First-principles data

gas-phase abstraction from Al(C2H5)3 by NH2 to form Al(CH3CH)(C2H5)2 and NH3 was studied in PBE0-D3(BJ)//ωB97X-D3(BJ), where its ΔrH(298 K) equals -62.1 kJ/mol.

Within r²SCAN+rVV10, the reaction O-H* + O-Nb(NtBu)(NEt2)2* → (O)2Nb(NtBu)(NEt2)* + HNEt2 (later ligand exchange; following O-H* + Nb(NtBu)(NEt2)3 → O-Nb(NtBu)(NEt2)2* + HNEt2; the grafted Nb is bonded to one O of the surface) on amorphous SiO2 with a surface OH density of 4.1 nm⁻² (computational cell spanning 1.45 nm^2) (remark: this method missed its lab check on barriers; may be largely strain; one patch of a glass that a learned potential made) is found to have an activation barrier from the start of the path of 0.33 eV, a reverse barrier from the adsorbed products of 0.64 eV and an overall barrier Eb (biggest climb from any state to a downstream state, up to and including desorption) of 0.59 eV.

Within r²SCAN with semicore states, an O atom (bonded to 2 Ga and 1 Zn at 1.84 to 1.97 Å) in amorphous gallium-zinc oxide (5:1 Ga:Zn) (quenched, defect-free, sample ID 3) (remark: such values missed their lab check; a learned potential made the glass) is found to have a ¹⁷O NMR quadrupolar coupling parameter C_Q of 5.70 MHz.

Within RPBE, SrF2 (strontium fluoride) in Fm-3m (CaF2-type, under pure shear stress on (111) along [11-2]) is found to have a true shear stress at a shear strain of 21% of 5.50 GPa and a true shear stress at a shear strain of 23.2% of 5.62 GPa.

the polar Pca2₁ phase of ZrO2 with 12.5 cat.% Sc and compensating vacancies on 3.12% of O sites ((001) layer, 0% biaxial strain, one quasi-random Zr28Sc4O62 structure, lowest polarization-inversion path found with no constraint on the path, 32 formula units) was studied in r²SCAN+rVV10, where its transition-state volume per cation equals 33.72 Å^3 and its calculated band gap Eg (at the transition state) equals 4.24 eV.

A C atom (bonded to 3 H and N; C-N 1.45 Å; one of 8 alike) of intact adsorbed Ta(NMe2)5 on clean (010)-oriented NiSi surface (Pnma convention, b shorter than a and c) (0.44 nm⁻² coverage) was studied in r²SCAN on r²SCAN+rVV10 geometries (remark: the thin slab distorts; the surface is metastable, as it has a lower form; at best metastable, as a reacted form is lower), where its ground-state QTAIM charge of C equals 0.36 e and its range of initial-state C 1s core-level shifts among like atoms (max − min) equals 0.68 eV.

Within r²SCAN+rVV10 on rev-vdW-DF2 geometries, an ordered monolayer of the thiol C8H18S (R-SH → RS* + ½ H2, R = octyl) on pristine (110) face of NiAl (remark: this kind of calculation missed its lab check) is found to have a surface coverage giving the lowest energy per molecule, out of 3.46 and 4.33 of 3.46 molecules/nm².

Within RPBE//r²SCAN+rVV10, the reaction H2O(g) → O(surface) + H2(g) on C54-TiSi2(001), restructured from the clean surface, after adsorbing 3.8 O per nm² (in-plane supercell area: 1.57 nm2) (remark: not checked against measurements; a rebuilt layer, which a real surface needn't reach) is found to have a cumulative average reaction energy up to this coverage, starting from zero of -1.17 eV.

Within LAK on r²SCAN geometries, an O atom (bonded to 3 In and 1 Zn; to 2 In and 2 Zn without the defect; 3.80 Å from the defect) at interstitial H (charge -1; as a hydroxyl; nearest metals Zn at 2.3 Å, Zn at 2.3 Å, Zn at 2.6 Å, In at 2.6 Å and In at 2.6 Å) in amorphous In-Zn oxide (In:Zn = 1:5) (remark: such values missed their lab check; a learned potential made the glass; metals trap two of the electrons, and in HSE06 such forms are almost never as stable as charge +1) is found to have a ¹⁷O NMR quadrupolar coupling parameter C_Q of 1.71 MHz.

Within DFT (r2SCAN), V_O + S near the interface of o-Hf0.5Zr0.5O2(100) on amorphous SiO2 (0.7 Å beyond interface 1, inside orthorhombic Hf0.5Zr0.5O2) (remark: one site in one model; a metastable level in HSE06; the same calculation in HSE06 missed its lab check) is found to have a trap energy above the o-Hf0.5Zr0.5O2 valence band maximum, +2/+1 transition of 2.02 eV and a trap energy above the o-Hf0.5Zr0.5O2 valence band maximum, +1/0 transition of 1.34 eV.

Within PBEsol on HSE06 geometries, Mo_Ti in rutile titania in P4_2/mnm (charge +1, spin 1/2, about Cs symmetry, nucleus: O with 1 Mo at 1.79 Å and 2 Ti at 2.15 Å, 1.79 Å from the atom with the most spin) (remark: its structure isn't quite that of the measured centre) is found to have an isotropic part of the ¹⁷O hyperfine tensor of 2.65 MHz, an anisotropic ¹⁷O hyperfine coupling constant b (A∥ = a + 2b) of 1.62 MHz, a ¹⁷O NQCC of 0.11 MHz and a spin density integrated over the atom's Voronoi cell of -0.014 electrons.

a 5-atom Sn cluster on Ir(111) (lowest heaped or upright form) was studied in r²SCAN+rVV10, where its shortest intracluster Sn–Sn distance equals 3.06 Å, its shortest distance to a surface Ir atom equals 2.60 Å, its net Bader charge of the cluster equals 2.12 e, its Hirshfeld-partitioned net spin moment on the supported cluster equals 0.0 Bohr magnetons and its adhesion energy of the cluster to the support, without cluster relaxation energy (positive = attractive) equals 12.20 eV.

Within one-shot HSE06 on r²SCAN+rVV10 orbitals and geometries, a free-standing (101) film of 6 cation layers cut from tetragonal (P42/nmc) ZrO2 (indexed on a 3.6 × 3.6 × 5.2 Å cell, with 2 H2O taken up on each face, doped with 1 Sr for Zr and 1 O vacancy per 45 Å² cell, dopants in the outermost cation layer) (remark: the same calculation in r2SCAN+rVV10 missed its lab check; includes a rearrangement of a face with the dopants in the middle) is found to have an E_seg relative to the middle of the film (negative means favorable) of -1.746 eV per Sr.

An ordered monolayer of the phosphonic acid C12H27O3P (R-PO(OH)2 → RPO3H* + H*, R = dodecyl, H* on a surface anion) on pristine (1-102) face of the α polymorph of Al2O3 (4.11 molecules/nm², 1 per cell) was studied in BEEF-vdW on rev-vdW-DF2 geometries (remark: not checked against measurements), where its per-molecule reaction energy ΔEr (from the uncoated surface and gaseous reactant, ΔEr < 0 favorable) equals -4.14 eV.

A random O atom in amorphous mixed oxide of indium, gallium and zinc in the atomic proportions 2:1:2 (pristine) was studied in r²SCAN with half a core hole (remark: such values missed their lab check; a learned potential made the glass), where its normalized first moment of the O K-edge XAS (528 to 548 eV, 1 eV broadening, aligned to the measured ZnO peak), averaged across the 3 sites with bonds to 2 In and 2 Ga equals 538.73 eV, its mean O K-edge centroid energy for O bonded to 2 In, 1 Ga and 1 Zn (5 sites, 528–548 eV window, 1 eV broadening, calibrated against the experimental ZnO peak) equals 538.74 eV, its normalized first moment of the O K-edge XAS (528 to 548 eV, 1 eV broadening, aligned to the measured ZnO peak), averaged across the 8 sites with bonds to 2 In and 2 Zn equals 538.59 eV, its normalized first moment of the O K-edge XAS (528 to 548 eV, 1 eV broadening, aligned to the measured ZnO peak), averaged across the 7 sites with bonds to 3 In and 1 Zn equals 538.37 eV, its mean O K-edge centroid energy for O bonded to 1 In, 1 Ga and 1 Zn (6 sites, 528–548 eV window, 1 eV broadening, calibrated against the experimental ZnO peak) equals 538.76 eV and its mean O K-edge centroid energy for O bonded to 1 In, 1 Ga and 2 Zn (3 sites, 528–548 eV window, 1 eV broadening, calibrated against the experimental ZnO peak) equals 538.92 eV.

An O atom (bonded to 1 In and 2 Ga; 3.37 Å from the defect) at an O vacancy holding two H (charge 0; as two H on metals; the missing O was bonded to 1 In, 1 Ga and 2 Zn; nearest metals Zn at 1.9 Å, Zn at 2.0 Å, In at 2.2 Å, Ga at 2.3 Å and Ga at 3.6 Å) in amorphous In-Ga-Zn oxide (In:Ga:Zn = 1:4:1) was studied in DFT (r2SCAN) (remark: not checked against measurements; a learned potential made the glass; includes a lasting rearrangement of the glass; with the core hole its sign may differ), where its O 1s binding energy shift without final-state effects, relative to the O average in the defect-free film equals 0.13 eV and its ΔEB(O 1s, initial state) with respect to the same site in the defect-free cell equals 0.01 eV.

Within BEEF-vdW on rev-vdW-DF2 geometries, an ordered monolayer of the sulfonic acid C4H10O3S (R-SO3H → RSO3* + H*, R = butyl, H* on a surface anion) on bare GaN(10-10) (4.06 molecules per nm², 2 per cell) (remark: this kind of calculation missed its lab check; such changes were mostly too negative) is found to have a Φ_coated − Φ_uncoated (step in E_vac at zero band bending) of -0.45 eV.

SiHCl3 on IrSi(011) (axes b < a < c), Si termination, precovered with 7.6 Si per nm² (periodic surface cell of 1.57 square nanometres) was studied in RPBE//rev-vdW-DF2 (remark: the same calculation in rev-vdW-DF2 missed its lab check on clean surfaces), where its adsorption energy ΔE_ads (exothermic negative) equals 0.27 eV and its E_ads − E_ads(clean surface), positive if weaker equals 0.02 eV.

Within PBEsol on HSE06 geometries, the Mg_Hf-Mg_Hf associate in ferroelectric orthorhombic hafnia (charge -1, spin 1/2, about C1 symmetry, nucleus: Mg with 6 O at 2.05 to 2.30 Å, part of the defect, 3.19 Å from the atom with the most spin) (remark: this charge is never the stable one; the electron may be partly the host's own; the isotropic part lacks core polarization) is found to have a ²⁵Mg isotropic hyperfine coupling constant of -0.91 MHz and an anisotropic ²⁵Mg hyperfine coupling constant b (A∥ = a + 2b) of -0.47 MHz.

The 48 Ga atoms in amorphous Ga-Zn oxide (Ga:Zn = 2:1) (defect-free, quenched sample 4) was studied in r²SCAN with semicore states (remark: such values missed their lab check; a learned potential made the glass), where its all-site mean magnitude of C_Q (eQV_zz/h) for ⁷¹Ga equals 18.2 MHz, its average absolute nuclear quadrupole coupling constant (C_Q) of ⁷¹Ga for the 39 sites with 4-fold oxygen coordination equals 19.2 MHz and its average absolute nuclear quadrupole coupling constant (C_Q) of ⁷¹Ga for the 9 sites with 5-fold oxygen coordination equals 13.9 MHz.

Within transition-state theory with Eckart tunneling on ωB97M-V//ωB97X-D3(BJ), gas-phase oxidative addition of SiH2Cl2 at Rh(C2H4)2(acac) to form RhH(SiHCl2)(C2H4)2(acac) (acac: acetylacetonate) (remark: this method missed its lab check on rates; may be far slower at low pressure) is found to have a log10 per-collision reaction probability (HPL, 100 °C) of -7.5, a log10 per-collision reaction probability (HPL, 200 °C) of -7.2, a log10 per-collision reaction probability (HPL, 300 °C) of -7.0 and a log10 per-collision reaction probability (HPL, 400 °C) of -6.9.

An O atom (neighbours Zn at 1.91 Å (which has 4 O), Zn at 1.99 Å (4 O), In at 2.09 Å (5 O), Zn at 2.13 Å (6 O); 3.18 Å from the defect) at an O vacancy holding one H (charge +1; as H on metal; the missing O was bonded to 1 In and 3 Zn; nearest metals Zn at 2.0 Å, In at 2.2 Å, Zn at 2.3 Å, In at 3.0 Å and Zn at 3.1 Å) in amorphous indium-zinc oxide (1:1 In:Zn) was studied in LAK ΔSCF on r²SCAN geometries (remark: not checked against measurements; a learned potential made the glass; includes a lasting rearrangement of the glass; without the cell's charged background, about 0.2 eV higher per unit of positive charge), where its core-electron binding energy shift ΔCEBE of O 1s from the O mean in the defect-free film equals 0.08 eV.

Within HSE06-D3//r²SCAN+rVV10, MoO2Cl2 on wurtzite ZnO(0001) fluorinated with 5.6 nm⁻² bridging F (coverage 0.92 × 10¹⁴ cm⁻², molecular state) (remark: not checked against measurements; the slab has an unscreened polarization field; a bond of the surface opens) is found to have an adsorbate binding energy Eb (more negative = stronger binding) of -2.24 eV.

Pt on Ni's site in amorphous Ni50Zr50 (mean over sites) was studied in PBEsol on r²SCAN geometries (remark: the same calculation in r2SCAN missed its lab check; a learned potential made the glass; only 2 sites gave a value; sites were chosen for an easy hop of the host's atom), where its Q − Q_self for the vacancy hop, with Ni as the self-diffusing atom (barrier difference less binding) equals -0.14 eV.